tetragonal tantalum vanadium carbide (TaVC₂) (P4/mmm), (1 1 0) slab, 10.9 Å film / r²SCAN / work function 3.83 eV
rhombohedral Hg₂AsI (R3m), 2D sheet, 2 layers / LDA (remark: doubtful) / work function 4.11 eV
hexagonal scandium gold germanide (ScAuGe) (P6₃mc), (11-20) slab, 4.3 Å film / PBEsol (remark: doubtful: the cells may differ in a second way, such as a distortion that only some of them made, so their differences needn't come from the stated change) / work function 4.35 eV
monoclinic scandium indium nitride (Sc₃In₂N₅) (C2/m), (1 0 0) slab, 4.7 Å film / PBEsol / work function 3.95 eV
hexagonal iron monoantimonide (FeSb) (P6₃/mmc), (11-20) slab, 8.0 Å film / PBE / work function 4.48 eV
orthorhombic AuCuSn₈ intermetallic (C222), (0 1 0) slab, 5.9 Å film / PBE (remark: doubtful: the k-mesh, or the interpolation on it, may be too coarse) / work function 3.71 eV
monoclinic In₂Al₅ intermetallic (C2/m), (1 0 0) slab, 8.9 Å film / PBE / work function 3.86 eV
hexagonal hafnium zirconium nitride (HfZr₃N₄) (P-6m2), (11-20) slab, 7.9 Å film / PBEsol / work function 3.84 eV
In2SeS, Br substituting for Se in a sheet, 1 in 9 / PBEsol (remark: doubtful) / work function 4.27 eV
WGeSi, thin (010)-oriented layer, about 8 Å thick ({001} on the underlying tetragonal axes), with Ta for the outermost Ge / PBE / work function 3.52 eV
rhombohedral tungsten molybdenum nitride (WMoN) (R3m), (11-20) slab, 5.7 Å film / PBEsol / work function 4.20 eV
rhombohedral silicon carbide (SiC) (R-3m), (11-20) slab, 10.8 Å film / PBE / work function 4.79 eV [lab value: SiC (phase not stated): work function 3.5 eV (effective Richardson value, thermionic emission)]